DFT results

compound  symmetry  case  theory  electron affinity [eV]  experiment
wurtzite InN  P63mc  (11-20) surface, 7.2 Å film  GGA-PBE  4.8  InN (P63mc): electron affinity 5.8 eV